Simulation summary

antifluorite Li2Te
functional: GGA-PBEsol
compression modulus: 28 GPa

AsB3N2 (I-4m2), -0.8% (001) biaxial strain
functional: HSE
calculated E_g (direct): 1.844 eV

Pb3S4Y (Pm-3m)
functional: PET-OMAD-S (machine-learned potential)
E_form: -0.9 eV atom⁻¹

C2HfSi (R3m)
functional: MACE-MPA-0 (machine-learned potential)
remark: without LO-TO splitting
highest Γ-point phonon frequency: 633 cm-1

AuInPd2 (P3m1)
functional: r²SCAN
density of states within about 0.2 eV of the Fermi energy: 0.442 states/eV per atom
Fermi-surface average of v_F: 6.092 10⁵ m/s

ordered Sc0.5Al0.5N (R3m), uniaxially strained by -0.5% along [1-100]
functional: SevenNet-0+D3(BJ) (machine-learned potential)
V/N: 12 Å^3/atom

zinc-blende BeSe, under an applied pressure of 20 GPa
functional: GFN1-xTB (tight binding)
V/N: 15 Å^3/atom

AgGaRuTi (I-4m2), keeping the TiRuAgAl lattice
functional: GGA-PBEsol
density of states within about 0.2 eV of the Fermi energy: 0.619 states/eV per atom
Fermi-surface average of v_F: 3.689 10⁵ m/s
Hill-averaged shear modulus G_H: 25.74 GPa
E_Hill: 73.55 GPa
elastic tensor component C11: 204.3 GPa
elastic tensor component C12: 202.5 GPa

AgAl3PtRh (P4mm)
functional: GGA-PBEsol
V/N: 14 Å^3/atom

AsIn3P2 (I-4m2)
functional: GGA-PBE
remark: doubtful: it includes the strain energy of another functional's geometry
E_form: -0.2 eV atom⁻¹

RuB2-type B2Os, +2.4% (010) biaxial strain
functional: GGA-PBEsol
density of states within about 0.2 eV of the Fermi energy: 0.225 states/eV per atom
polarization-averaged intraband plasma energy: 4.515 eV
ρ × λ (directional average): 14.67 10⁻¹⁶ Ω m²
strain energy: 21.11 meV per atom
mean in-plane stress σ_∥ (positive = tensile): 14.90 GPa

In2Sn (Fm-3m)
functional: DFT-LDA
V/N: 29 Å^3/atom

rock-salt PbTe (Fm-3m)
functional: GGA-PBEsol
compression modulus: 45 GPa
experimental value: bulk modulus 41 GPa (cubic, polycrystal, 293 K)

Cd2SSe (P-4m2)
functional: PBE0@PBE
calculated band-gap energy: 2.4 eV

wurtzite AlN (P63mc)
functional: GGA-PBEsol
crystal density: 3.253 g/cm³
mean distance to the closest neighbouring atom: 1.891 Å
a-axis lattice constant: 3.114 Å
lattice parameter c: 4.984 Å
⟨d_NN⟩ (Al site, 4-fold coordination): 1.895 Å
experimental value: density 3.255 g/cm³ (hexagonal, 298 K), a = 3.112, c = 4.981 Å (wurtzite)

BInN2 (P-4m2), -1% (001) biaxial strain
functional: GGA-PBEsol
remark: doubtful
ε_s: 17